First-principles data

the reactant complex of the gas-phase ligand exchange MoF5 + SiH2Cl2 → MoHF4 + SiHCl2F, doublet / ωB97X-D3(BJ) / Mo–F distance (bond broken in the reaction): 1.90 Å / MBO(Mo–F) for the bond broken during the reaction: 0.78 / Si–H distance (bond broken in the reaction): 1.47 Å / MBO(Si–H) for the bond broken during the reaction: 0.95 / molybdenum–hydrogen distance for the bond that the reaction forms: 3.71 Å / Mo–H Mayer BO (bond made in the reaction): 0.00
RC for the gas-phase protolysis MoO2F2 + CH3CH(CH3)OH → MoO2(CH3CH(CH3)O)F + HF, singlet / ωB97X-D3(BJ) / Mo–F distance (bond broken in the reaction): 1.90 Å / MBO(Mo–F) for the bond broken during the reaction: 0.71 / H–O distance (bond broken in the reaction): 0.97 Å / MBO(H–O) for the bond broken during the reaction: 0.93 / molybdenum–oxygen distance for the bond that the reaction forms: 2.25 Å / Mo–O Mayer BO (bond made in the reaction): 0.32